First-principles data

| Compound | Symmetry | Case | Functional | Result | lab value |
|---|---|---|---|---|---|
| HgZnGe2As4 | I-4 | - | r2SCAN+rVV10 | mass density 6.25 g/cc; formation energy with respect to competing phases 34 meV atom⁻¹; cohesive energy per atom 2.94 eV atom⁻¹ | - |
| tetragonal MgBi2O6 | P4_2/mnm | - | r²SCAN | mass density 7.81 g/cc; formation energy with respect to competing phases 14 meV atom⁻¹; cohesive energy per atom 3.98 eV atom⁻¹ | - |
| rhombohedral Cr2MgF12 | R-3 | - | r2SCAN+rVV10 | mass density 3.36 g/cc; formation energy with respect to competing phases -2 meV atom⁻¹; cohesive energy per atom 4.06 eV atom⁻¹ | - |
| orthorhombic Y2Te3 | Fddd | - | r2SCAN+rVV10 | mass density 5.36 g/cc; formation energy with respect to competing phases -89 meV atom⁻¹; cohesive energy per atom 4.91 eV atom⁻¹ | - |
| tetragonal GaCd2CuS4 | I-42m | - | r²SCAN | mass density 4.64 g/cc; formation energy with respect to competing phases 26 meV atom⁻¹; cohesive energy per atom 3.31 eV atom⁻¹ | - |
| Y3Bi2Se | P-3m1 | - | r2SCAN+rVV10 | mass density 7.40 g/cc; formation energy with respect to competing phases 18 meV atom⁻¹; cohesive energy per atom 4.89 eV atom⁻¹; density of states at the Fermi level 0.28 per eV per atom | - |
| forsterite (Mg2SiO4) | Pnma | no spin | r²SCAN | mass density 3.23 g/cc; cohesive energy per atom 5.86 eV atom⁻¹ | Mg2SiO4 (forsterite, Pnma): density 3.22 g/cm³ (specific gravity) |
| tetragonal Hf16MnBa15O48 | I4mm | - | PBEsol | mass density 8.30 g/cc; formation energy with respect to competing phases 24 meV atom⁻¹ | - |
| FeHf14ZrO32 | P1 | - | r2SCAN0 | mass density 9.61 g/cc; formation energy with respect to competing phases 48 meV atom⁻¹ | - |
| Th3AsN3 | R3m | - | r2SCAN+rVV10 | mass density 9.95 g/cc; formation energy with respect to competing phases -6 meV atom⁻¹; cohesive energy per atom 7.08 eV atom⁻¹ | - |
| Ba24Sr7SnO32 | R3m | - | r2SCAN0 | mass density 5.83 g/cc; formation energy with respect to competing phases 48 meV atom⁻¹ | - |
| Mg16Co15PtGe16 | I-42m | - | r²SCAN | mass density 5.92 g/cc; formation energy with respect to competing phases 12 meV atom⁻¹; cohesive energy per atom 3.69 eV atom⁻¹; density of states at the Fermi level 0.40 per eV per atom | - |